First-principles data

r²SCAN with spin–orbit coupling run on C13H12Br2N4OZn (space group P-1) finished: spin splitting ΔE_VB = 0.00 meV, spin-splitting parameter α of the valence band = 0.00 eV Å, conduction-band spin splitting = 0.00 meV, linear spin-splitting coefficient of the conduction band = 0.00 eV Å
r²SCAN with spin–orbit coupling run on AgSeH (space group Aem2, #39) finished: spin splitting ΔE_VB = 0.00 meV, spin-splitting parameter α of the valence band = 0.08 eV Å, conduction-band spin splitting = 0.00 meV
r²SCAN with spin–orbit coupling run on Cu₂CrSe₄ (space group I4̄2m, #121) finished: spin splitting ΔE_VB = 0.00 meV, conduction-band spin splitting = 0.00 meV
r²SCAN with spin–orbit coupling run on C₂₀H₂₄F₆N₆O₂Si (space group P1̄, #2) finished: spin splitting ΔE_VB = 0.00 meV, spin-splitting parameter α of the valence band = 0.00 eV Å, conduction-band spin splitting = 0.00 meV, linear spin-splitting coefficient of the conduction band = 0.00 eV Å
r²SCAN with spin–orbit coupling run on ordered CaI₀.₅Cl₁.₅ (space group C2/m, #12) finished: spin splitting ΔE_VB = 0.00 meV, spin-splitting parameter α of the valence band = 0.00 eV Å, conduction-band spin splitting = 0.00 meV, linear spin-splitting coefficient of the conduction band = 0.00 eV Å
r²SCAN with spin–orbit coupling run on Fr₃RbTe₂ (space group P4̄m2, #115) finished: spin splitting ΔE_VB = 3 meV, spin-splitting parameter α of the valence band = 0.06 eV Å, conduction-band spin splitting = 0.00 meV
r²SCAN with spin–orbit coupling run on Ra3CdSi2O8 (space group P-3m1) finished: spin splitting ΔE_VB = 0.00 meV, spin-splitting parameter α of the valence band = 0.00 eV Å, conduction-band spin splitting = 0.00 meV, linear spin-splitting coefficient of the conduction band = 0.00 eV Å
r²SCAN with spin–orbit coupling run on Sr₄O₃F₂ (space group C2/m, #12) finished: spin splitting ΔE_VB = 0.00 meV, spin-splitting parameter α of the valence band = 0.00 eV Å, conduction-band spin splitting = 0.00 meV, linear spin-splitting coefficient of the conduction band = 0.00 eV Å
r²SCAN with spin–orbit coupling run on LiPbSeI (space group R3m, #160) finished: spin splitting ΔE_VB = 89 meV, conduction-band spin splitting = 220 meV, linear spin-splitting coefficient of the conduction band = 1.7 eV Å
r²SCAN with spin–orbit coupling run on C₁₀H₁₆N₂S₄ (space group P1̄, #2) finished: spin splitting ΔE_VB = 0.00 meV, spin-splitting parameter α of the valence band = 0.00 eV Å, conduction-band spin splitting = 0.00 meV, linear spin-splitting coefficient of the conduction band = 0.00 eV Å
r²SCAN with spin–orbit coupling run on BN₂S₂OF₇ (space group P2₁/m, #11) finished: spin splitting ΔE_VB = 0.00 meV, spin-splitting parameter α of the valence band = 0.00 eV Å, conduction-band spin splitting = 0.00 meV, linear spin-splitting coefficient of the conduction band = 0.00 eV Å
r²SCAN with spin–orbit coupling run on Cu₂ZnSiSe₄ (space group I4̄2m, #121) finished: spin splitting ΔE_VB = 0.00 meV, conduction-band spin splitting = 0.00 meV, linear spin-splitting coefficient of the conduction band = 0.13 eV Å